DFT results

HSE06 hybrid DFT gives Ir on In's site in amorphous InGaZnO4 (mean over sites) (remark: this method missed its lab check; a learned potential made the glass) a vertical (Franck–Condon) -1 → 0 transition level above the VBM of 1.96 eV, a vertical (Franck–Condon) -1 → 0 transition level below the CBM of 0.70 eV, a vertical (Franck–Condon) -2 → -1 transition level above the VBM of 2.42 eV and a vertical (Franck–Condon) -2 → -1 transition level below the CBM of 0.25 eV.

r2SCAN+rVV10 predicts that amorphous Zn66Si22Ga12 oxide (remark: a learned potential made the glass) has a density of 4.621 g/cc, an elastic modulus (E) of 89.790 GPa, an average cation coordination number of 4.169, an avg. bond length of 1.896 angstrom and an energy of formation of -2.029 eV/atom.

r2SCAN+rVV10 predicts that glassy Nb0.66Ti0.21Ta0.13O2.4 (remark: a learned potential made the glass) has a harmonic phonon specific heat at 500 K of 0.559 J g⁻¹ K⁻¹ and a harmonic phonon specific heat at 600 K of 0.580 J g⁻¹ K⁻¹.

HSE06 hybrid DFT gives a Hf_Si center in glassy O-Si-N (36.4 at.% Si and 18.2 at.% N, balance O) (⟨…⟩ over sites) (remark: this method failed its lab check in oxides; a learned potential made the glass; HSE06 spreads holes too much in silica) a (0/-) charge transition level above the VBM of 4.73 eV and a (0/-) charge transition level below the CBM of 0.73 eV.

r2SCAN+rVV10 gives glassy Si0.83Al0.17Ox (remark: a learned potential made the glass) a harmonic phonon specific heat at 500 K of 0.977 J g⁻¹ K⁻¹ and a harmonic phonon specific heat at 600 K of 1.04 J g⁻¹ K⁻¹.

HSE06 hybrid DFT predicts that glassy silicon titanium oxynitride (Si0.95Ti0.05O1.66N0.226) (remark: a learned potential made the glass) has a theoretical gap with tail states of 3.914 eV.

HSE06 hybrid DFT predicts that a N_O center in glassy O-Hf-Si-N (18.2 at.% Hf, 18.2 at.% Si and 18.2 at.% N, balance O) (⟨…⟩ over sites) (remark: this method failed its lab check in oxides; a learned potential made the glass) has a (+/0) charge transition level above the VBM of 1.33 eV, a (+/0) charge transition level below the CBM of 3.05 eV, a (0/-) charge transition level above the VBM of 1.09 eV, a (0/-) charge transition level below the CBM of 3.29 eV, a (+/-) charge transition level above the VBM of 1.21 eV and a (+/-) charge transition level below the CBM of 3.17 eV.

r2SCAN+rVV10 gives glassy silicon zirconium aluminum magnesium oxynitride (Si0.67Zr0.17Al0.09Mg0.07O1.191N0.463) (remark: a learned potential made the glass) a harmonic phonon specific heat at 100 K of 0.210 J g⁻¹ K⁻¹, a harmonic phonon specific heat at 150 K of 0.347 J g⁻¹ K⁻¹, a harmonic phonon specific heat at 200 K of 0.465 J g⁻¹ K⁻¹, a harmonic phonon specific heat at 250 K of 0.562 J g⁻¹ K⁻¹, a harmonic phonon specific heat at room temperature of 0.642 J g⁻¹ K⁻¹ and a harmonic phonon specific heat at 400 K of 0.759 J g⁻¹ K⁻¹.